r2SCAN meta-GGA run on Ta (Im-3m, no. 229), in tension along [211], other stresses relaxed finished: interatomic distance for the most elongated Ta–Ta neighbor pair under 0% tensile strain = 2.860 Å, interatomic distance for the most elongated Ta–Ta neighbor pair under 1% tensile strain = 2.882 Å, interatomic distance for the most elongated Ta–Ta neighbor pair under 2.5% tensile strain = 2.915 Å, interatomic distance for the most elongated Ta–Ta neighbor pair under 5% tensile strain = 2.972 Å, interatomic distance for the most elongated Ta–Ta neighbor pair under 7.5% tensile strain = 3.029 Å, interatomic distance for the most elongated Ta–Ta neighbor pair under 8.8% tensile strain = 3.060 Å
r2SCAN+rVV10 run on monoclinic HfO2, space group P21/c, doped with scandium (6.25% of cation sites) and containing 1.56% compensating oxygen vacancies, clamped to the polar phase's (001) plane at -1% biaxial strain, in its own lowest orientation, one quasi-random Hf30Sc2O63 cell finished: average Bader charge per Sc atom = 2.10 e, average Bader charge per Hf atom = 2.71 e, average Bader charge per O atom = -1.36 e
ωB97M-V//ωB97X-D3(BJ) run on the gas-phase dissociation InF3(NCMe) → InF3 + MeCN, NCMe: acetonitrile (remark: not checked against measurements) finished: dissociation energy at 0 K = 1.13 eV
ωB97M-V/C-PCM//B3LYP-D4 run on Si–Si bond cleavage in the SiGeSn cluster model Si(SiH3)(SnH3)(OH)-SiH3 by F⁻ in aqueous solution, 3 further explicit waters, etchant at 1 mol/L, associative path (remark: this method missed its lab check) finished: free energy of activation ΔG_act (25 °C, max. rise from reactants or any prior minimum) = 62.6 kJ/mol, log10 of the Eyring rate constant per bond (s⁻¹) at 25 °C and 1 M etchant = 1.8
DFT-LDA run on MgO:Be (rock salt, 1 Be_Mg in 16 f.u.), (111) film clamped to the lattice of VN, space group Cm, pseudocubic axes a ≤ b ≤ c, single domain at 0 K and fixed strain (remark: not checked against measurements; r2SCAN+rVV10 missed a lab check of how strain shifts anatase's soft mode; r2SCAN+rVV10 misses the rise in permittivity seen in real (Be,Mg)O films) finished: P_ind normal to the film (E = 1 MV/cm, softer sense) = 0.82 μC/cm², volumetric energy storage density (ESD) at 1 MV/cm across the film thickness in the softer bias polarity = 0.41 J/cm³
DD-r2SCAN run on C-type Y2O3, Cu_Y defect, in its lowest form at each charge (remark: the supercell may bias an open shell's anisotropy; not checked against measurements) finished: minimum eigenvalue of the elastic dipole tensor P(q = -1), electron chemical potential at the VBM (positive for a defect that expands the host) = -8.5 eV, intermediate principal value of the force dipole tensor (elastic dipole, positive for dilation of the crystal) in the -1 charge state, E_F at the valence band top = -2.4 eV, elastic dipole tensor, max. principal value (q = -1, E_F at VBM, > 0 for expansion) = 0.7 eV
r2SCAN+rVV10 run on bare Ir(111) surface, C atom (in CH3; bonded to 3 H, and to Ir of the surface; one of 2 alike) of reacted InMe3 (split into CH3In (on Ir) and 2 × CH3 (on Ir)), coverage 0.98 per nm² (remark: other products may be lower) finished: length of the C–H bond = 1.09 Å, distance from adsorbate C to the bonded surface Ir atom = 2.11 Å, height z (z = 0 at the top heavy atom of the adsorbate-free surface) = 2.2 Å
harmonic transition-state theory on rev-vdW-DF2 run on CH3CHOH(ads) → CH3CHO(ads) + H(ads) on the W(110) surface (remark: this method missed its lab check on barriers) finished: log10 of the forward rate constant in s⁻¹ at 200 °C = 9.1, log10 of the forward rate constant in s⁻¹ at 300 °C = 9.7, log10 of the forward rate constant in s⁻¹ at 400 °C = 10.2, base-10 logarithm of the per-site reverse rate constant in s⁻¹ at 300 °C and unit coverages = -2.7
harmonic transition-state theory on rev-vdW-DF2 run on the reaction CH3C(C)CH* + O* → CH2C(C)CH* + OH* on Ru(10-15) (remark: this method missed its lab check on barriers) finished: log10(k_f/s⁻¹) at 200 °C, per site at unit coverages = -2.0, log10(k_f/s⁻¹) at 300 °C, per site at unit coverages = 0.5, log10(k_f/s⁻¹) at 400 °C, per site at unit coverages = 2.3, base-10 logarithm of the per-site reverse rate constant in s⁻¹ at 300 °C and unit coverages = 6.2
optB88-vdW//rev-vdW-DF2 run on CNH* → NH* + C* on Cu(111) (remark: the same calculation in rev-vdW-DF2 missed its lab check) finished: energy barrier for the surface reaction from the adsorbed initial state = 2.70 eV
LDA on r2SCAN+rVV10 geometries run on TiN/Al0.67Sc0.33N/TiN stack in short circuit ((0001)-oriented wurtzite film, Ti-terminated (111) electrodes), 16 cation planes thick, ordered alloy with zigzag chains of the rarer cation, rock-salt TiN strained to fit the film, abrupt single-domain model (remark: not checked against measurements; the electrode is strained by up to 5.6%) finished: out-of-plane electric field E_z inside the film (negative if antiparallel to P) = 2.5 MV/cm
scalar-relativistic CCSD(T) run on single gas-phase pair of neutral Se and Sb atoms, lowest electronic state found, head-on collision, by centre-of-mass energy (remark: not checked against measurements) finished: minimum internuclear distance at a collision energy of 1 eV = 1.886 Å, minimum internuclear distance at a collision energy of 3 eV = 1.815 Å, minimum internuclear distance at a collision energy of 10 eV = 1.659 Å, minimum internuclear distance at a collision energy of 30 eV = 1.444 Å, minimum internuclear distance at a collision energy of 100 eV = 1.160 Å, minimum internuclear distance at a collision energy of 300 eV = 0.914 Å
vdW-DF2 run on Hf(OtBu)4 adsorbed on bare TiN(100), coverage 0.56 per nm², intact finished: shortest bond from adsorbate Hf to surface N = 2.03 Å
DFT-LDA run on m-phase ZrO2 (P21/c) with a carbon content of 3.12% of all cations, stress-free, one quasi-random Zr31CO64 cell finished: one third of the trace of the static dielectric tensor at fixed strain = 18.6, smallest principal value of ε_r^S (static) = 15.9, intermediate principal value of the clamped static dielectric tensor = 19.5, largest principal static relative permittivity ε^S = 20.5
RPBE-D3//r2SCAN+rVV10 run on GeF4 adsorbed on silanol-terminated α-cristobalite SiO2(101), 4.9 single (non-geminal) silanols per nm², coverage 0.61 per nm², reacted: split into GeOHF3 (with OH from the surface, unbound) and F (on Si), 1 Ge-F bond opened (remark: the same calculation in r2SCAN+rVV10 missed its lab check; other products may be lower) finished: reactive adsorption energy from the gas (negative if exothermic) = -0.72 eV
transition-state theory on optB88-vdW//r2SCAN+rVV10 run on amorphous Al2O3 surface bearing 7.2 OH groups per nm², reaction Ru(tmm)(CO)3 → Ru(tmm)(CO)2* + CO (Ru(tmm)(CO)3 = tricarbonyl(trimethylenemethane)ruthenium) at a full inhibitor layer of acetylacetone (enol) (bound by Hacac + OH* → C5H7O2* + H2O; 3.6 per nm²), less one molecule per cell,, 1.11 nm² cell, gas at 10 Pa (remark: not checked against measurements; an unconfirmed saddle; one patch of a glass that a learned potential made; the slab has a lower form; with estimated vibrations) finished: log10 of the net rate per site in s⁻¹ at 150 °C, ignoring competing reactions = -18.5, log10 of the net rate per site in s⁻¹ at 250 °C, ignoring competing reactions = -15.0, log10 of the net rate per site in s⁻¹ at 350 °C, ignoring competing reactions = -12.6
RPBE run on Zn at the Σ5 (001) twist boundary in body-centred cubic Mo, one solute atom per 0.99 nm² (remark: the same calculation in r2SCAN missed its lab check) finished: min E_seg vs. substitutional solute in bulk Mo (E_seg < 0: segregation favored) = -0.45 eV
r2SCAN meta-GGA run on In2O3 (Ia-3) at a substitutional Ge doping level of 1.9×10²¹/cm³ (6.25% of In positions), periodic array of neutral dopants, site beside 6 O, at the undoped r2SCAN lattice, site symmetry -3 (remark: the same calculation in HSE06 missed its lab check; another form is close in energy, and other methods may prefer it) finished: relative change in optical effective mass due to spin-orbit coupling for the undoped host with rigid bands at the same electron density = 0.0 %
optB88-vdW//rev-vdW-DF2 run on MoO(NH3)Cl2 adsorbed on Mo/N-terminated β-Mo2N(001) (remark: the same calculation in rev-vdW-DF2 missed its lab check; some starts fell apart, so it may be short-lived) finished: formation energy referenced to solid Mo and gas-phase HCl, NH3, H2O and H2 = -5.49 eV
r2SCAN on HSE06 geometries run on Si, N_Si-C_Si associate, charge 0, spin 1/2, about C3v symmetry, nucleus: Si with 1 C at 1.90 Å and 3 Si at 2.38 to 2.41 Å, 1.9 Å from the atom with the most spin, mean of 3 alike (remark: sensitive to the k-mesh) finished: atomic spin population (Voronoi partitioning) = 0.000 electrons
r2SCAN ΔSCF on r2SCAN+rVV10 geometries run on bare Rh(111), In atom (in CH3In; bonded to C, and to 3 Rh of the surface) of reacted InMe3 (split into CH3In (on Rh) and 2 × CH3 (on Rh)), coverage 1.01 per nm² (remark: not checked against measurements; other products may be lower) finished: core-level In 3d5/2 binding-energy shift (relative to In bonded to 3 C in gaseous InMe3, after adding the adsorbate-free surface's work function) = -1.69 eV, initial-state part of the In 3d5/2 shift (relative to In bonded to 3 C in gaseous InMe3, after adding the adsorbate-free surface's work function) = 1.44 eV, final-state (screening) part of the In 3d5/2 shift (relative to In bonded to 3 C in gaseous InMe3, after adding the adsorbate-free surface's work function) = -3.13 eV
ωB97M-V without VV10//ωB97X-D3(BJ) run on gaseous Al(NEt2), name: (diethylamido)aluminium finished: permanent dipole moment = 1.42 D
PBE0-D3(BJ) run on gaseous Al(tfac)3, tfac: trifluoroacetylacetonato finished: smallest Al-O interatomic distance, central atom to ligand = 1.881 Å, longest center-to-ligand Al-O distance = 1.888 Å, IAO atomic charge at the Al centre = 1.32 e, Bader charge of the central Al atom = 2.60 e
B3LYP-D4/C-PCM run on first transition state in the aqueous cleavage of the Si-O bond of Si(OH)3-OGe(OH)3 (a cluster model of SiGe's oxide) by H3PO4, 3 further explicit waters, etchant at 1 mol/L, associative path; at this point: Si-O forms finished: length of the Si–O bond to the leaving group = 1.652 Å, modulus of the imaginary frequency ω_i = 121 1/cm, forming Si–O bond distance = 2.172 Å, ∠(incoming group···central atom–leaving group) = 84 deg
rev-vdW-DF2 run on C2 adsorbed on C54-TiSi2(111) with Si termination finished: total net Bader charge summed over the adsorbate atoms = -2.55 e, ΔWF on adsorption, 1.36 nm² per adsorbate = 0.02 eV, highest unscaled harmonic adsorbate frequency ω_max = 1085 1/cm
PBEsol on r2SCAN geometries run on CdTe (F-43m, no. 216), Sb_Te at the ISF on the (111) plane, charge -1 (remark: not checked against measurements) finished: dopant segregation energy at the site closest to the fault plane, taken from the side of the polar fault with the lower dopant energy, negative values meaning segregation is favored = 0.023 eV, dopant segregation energy at the most favorable site near the fault, taken from the side of the polar fault with the lower dopant energy, negative values meaning segregation is favored = 0.006 eV
RPBE//rev-vdW-DF2 run on an adlayer of atomic N on Si-terminated PtSi(011) (axes b < a < c), 1.58 nm² cell (remark: not checked against measurements; the surface itself rearranges; at best metastable in rev-vdW-DF2; may be far too high, as forms that rebuild the surface were set aside) finished: average formation energy per adsorbed species at 5.7 per square nanometre, relative to N2 in the gas phase = 0.81 eV, average formation energy per adsorbed species at 8.2 per square nanometre, relative to N2 in the gas phase = 0.79 eV
HSE06 on r2SCAN geometries run on TaTiN2 (I41/amd, no. 141), Cu_i diffusion, an ordered alloy (remark: not checked against measurements; a hybrid on so coarse a k-mesh is unreliable in a metal) finished: E_m along [100] = 0.93 eV
DFT (PBEsol) run on non-polar orthorhombic (Pbcn) HfO2 with Nb on 3.12% of the cation sites and N on 1.56% of the anion sites, stress-free, one quasi-random Hf31NbO63N cell (remark: not checked against measurements) finished: relative energy with respect to the ferroelectric Pca2_1 phase = 58.5 meV per formula unit
DFT (PBEsol) run on tetragonal P42/nmc ZrO2 with Cd substituting 6.25% of the cation sites and charge-compensating vacancies on 3.12% of the O sites, stress-free, one quasi-random Zr30Cd2O62 cell (remark: not checked against measurements) finished: min(a_pc, b_pc, c_pc) = 5.084 Å, intermediate-length cell edge in the pseudocubic setting = 5.089 Å, long-axis lattice parameter of the pseudocubic cell = 5.160 Å
r2SCAN+rVV10 run on one Si atom on free-standing graphene with a divacancy (remark: r2SCAN+rVV10 missed the one such barrier measured) finished: transition-state energy E_TS for penetration (isolated-atom reference) = -2.59 eV
r2SCAN meta-GGA run on one additional N atom incorporated in an amorphous TiSi matrix, in one cell, at the highest saddle of the easiest endless path, with nearby atoms Ti 1.93, Si 1.95, Si 2.01, Ti 2.02, Ti 2.04 Å away (remark: a learned potential made the glass; no mode is imaginary here, as the unstable one also moves the host) finished: N vib. freq. (lowest of 3, fixed host) = 193 1/cm, N vibrational frequency (host atoms fixed, middle of three modes) = 442 1/cm, N vibrational frequency (frozen host, highest of three modes) = 599 1/cm